DFT results

## ML SnSe2 atop polar ML CuBiP2Se6, √3×√3 supercell stacked on 1×1 with a 30° rotation, lattice mismatch taken up by the polar layer, whose dipole points away from the SnSe2 on its side without Cu
rev-vdW-DF2 results
remark: not checked against measurements; sensitive to the choice of valence shells
binding energy per area between adjacent layers: 17.99 meV/Å²
vertical separation between the closest atomic planes of neighboring layers: 3.030 Å

## a 4-layer stack of MoSe2 in AbA BaB AbA BaB stacking, sites lettered from the bottom, anions in capitals
optB86b-vdW results
remark: not checked against measurements; sensitive to the choice of valence shells
binding energy per pair of adjacent layers: 25.35 meV/Å²

## WSSe (Se-W-S upward) sliding atop WSSe (S-W-Se upward) from AbA BcB to AbA CaC stacking, +2% equibiaxial strain, bottom-up stacking notation, uppercase anions
DFT (LDA) results
remark: not checked against measurements; the LDA lacks long-range dispersion
binding energy per area between adjacent layers: 12.23 meV/Å²

## stack of MoS2, WS2 and WS2 (bottom to top) in AbA CaC BcB stacking, stacking written from the bottom layer up, anion sites capitalized, lattice mismatch fully accommodated by strain
optB86b-vdW results
remark: not checked against measurements; this method probably binds layers somewhat too strongly
binding energy per pair of adjacent layers: 25.03 meV/Å²

## bilayer of GaSe-type GaInS2 (S-Ga-In-S from the bottom) on ZrS2 sliding from AbC AbbA to AbC BccB stacking, stacking written from the bottom layer up, anion sites capitalized, lattice mismatch fully accommodated by strain
r²SCAN+rVV10 results
remark: not checked against measurements
interlayer binding energy (in AbC AbbA stacking): 16.12 meV/Å²
sliding barrier height leaving AbC AbbA stacking: 20.84 meV per unit cell
activation energy for interlayer sliding per unit area from AbC AbbA stacking: 1.764 meV/Å²
ΔE_slide out of AbC BccB stacking: 8.89 meV per unit cell

## a 5-layer stack of H-MoTe2 in AbA BcB AbA CaC AbA stacking, sites lettered from the bottom, anions in capitals
optB86b-vdW results
remark: not checked against measurements; sensitive to the choice of valence shells
binding energy per pair of adjacent layers: 24.93 meV/Å²

## parallel-stacked AlTe bilayer (GaSe structure) along the AbbA BccB → AbbA CaaC sliding path, stacking order: bottom → top, anions: uppercase
optB86b-vdW results
remark: not checked against measurements; sensitive to the choice of valence shells
binding energy per area between adjacent layers: 18.09 meV/Å²
potential energy barrier for sliding one layer over the other: 18.50 meV per unit cell
activation energy per unit area for layer sliding: 1.283 meV/Å²
theoretical shear strength for interlayer slip: 275 MPa

## SnSSe-on-SnSe2 bilayer, with the SnSSe layer ordered Se-Sn-S upward, going from AbC AbC to AbC BcA stacking by sliding, stacking written from the bottom layer up, anion sites capitalized, lattice mismatch fully accommodated by strain
rev-vdW-DF2 results
remark: not checked against measurements; sensitive to the choice of valence shells
E_bind in the AbC AbC stacking: 18.46 meV/Å²
barrier for layer sliding away from the AbC AbC registry: 35.10 meV per unit cell
ΔE_b/A for sliding out of AbC AbC stacking: 2.811 meV/Å²
sliding barrier out of AbC BcA stacking: 6.01 meV per unit cell
maximum restoring shear stress for interlayer sliding away from AbC AbC stacking: 509 MPa

## an antiparallel bilayer of HfS2 sliding from AbC AcB to AbC BaC stacking, at -4% biaxial strain, sites lettered from the bottom, anions in capitals
rev-vdW-DF2 results
remark: not checked against measurements; this method probably binds layers somewhat too strongly
binding energy per area between adjacent layers: 19.79 meV/Å²
potential energy barrier for sliding one layer over the other: 10.91 meV per unit cell
activation energy per unit area for layer sliding: 1.045 meV/Å²

## a 6-layer stack of MoS2 in AbA BcB AbA BcB AbA BcB stacking, sites lettered from the bottom, anions in capitals
optB86b-vdW results
remark: not checked against measurements; this method probably binds layers somewhat too strongly
binding energy per pair of adjacent layers: 25.23 meV/Å²

## ML BN atop polar ML CuInP2Se6, √7×√7 supercell stacked on 1×1 with a 19° rotation, lattice mismatch taken up by the polar layer, whose dipole points away from the BN on its side without Cu
optB86b-vdW results
remark: not checked against measurements; sensitive to the choice of valence shells
binding energy per area between adjacent layers: 18.24 meV/Å²
vertical separation between the closest atomic planes of neighboring layers: 3.440 Å

## monolayer GaSe-type AlS on a polar monolayer of α-In2Se3, 2×2 on √3×√3 cells, rotated by 30°, the polar layer strained to fit, the polar layer's dipole away from GaSe-type AlS, which lies on its sixfold side
rev-vdW-DF2 results
remark: not checked against measurements; sensitive to the choice of valence shells
binding energy per area between adjacent layers: 13.40 meV/Å²
vertical separation between the closest atomic planes of neighboring layers: 3.360 Å

## 1L-PtSe2 on polar 1L-Al2Se3 (α-In2Se3 type), PtSe2 (1×1) on the four-coordinate face of the polar monolayer (1×1), the latter strained to match and polarized toward the interface
optB86b-vdW results
remark: not checked against measurements; sensitive to the choice of valence shells
binding energy per area between adjacent layers: 20.60 meV/Å²
vertical separation between the closest atomic planes of neighboring layers: 3.150 Å

## 5-layer WSe2 van der Waals homostructure with an AbA/BcB/CaC/AbA/BcB stacking pattern, stacking order: bottom → top, anions: uppercase
optB86b-vdW results
remark: not checked against measurements; sensitive to the choice of valence shells
binding energy per pair of adjacent layers: 24.83 meV/Å²

## stack of MoSe2, WSe2 and WSe2 (bottom to top) in AbA BcB AbA stacking, stacking written from the bottom layer up, anion sites capitalized, lattice mismatch fully accommodated by strain
optB86b-vdW results
remark: not checked against measurements; sensitive to the choice of valence shells
binding energy per pair of adjacent layers: 24.74 meV/Å²

## a parallel bilayer of CdI2-type PbBr2 sliding from AbC AbC to AbC BcA stacking, sites lettered from the bottom, anions in capitals
DFT (LDA) results
remark: not checked against measurements; the LDA lacks long-range dispersion
E_bind in the AbC AbC stacking: 7.78 meV/Å²